compound; symmetry; theory; result
tetragonal Hg2Cd2ZnTe5 (mercury cadmium zinc telluride); No. 119; r2SCAN+rVV10 shifted to the HSE06 gap; "refractive index at 589 nm (across c) 3.26; refractive index at 589 nm (along c) 3.35"
Ba2Pd6AlAs; R-3m; DFT (r2SCAN); "electrons per atom (filled shells, Ba 5p) 6.0; band centre from the Fermi level (filled shells, Ba 5p) -13.43 eV; electrons per atom (filled shells, Pd 4d) 9.5; band centre from the Fermi level (filled shells, Pd 4d) -2.49 eV; electrons per atom (filled shells, Al 3p) 2.2; band centre from the Fermi level (filled shells, Al 3p) -2.40 eV"
monoclinic Rb2Na2OsO6 (rubidium sodium osmium oxide); No. 12; DFT (r2SCAN); "nearest neighbours (Os–O) 1.86 Å; nearest neighbours (Na–O) 2.35 Å; nearest neighbours (Rb–O) 2.75 Å"
tetragonal Mg4PdAg intermetallic; No. 123; DFT (r2SCAN); "nearest neighbours (Mg–Pd) 2.75 Å; nearest neighbours (Mg–Ag) 2.84 Å"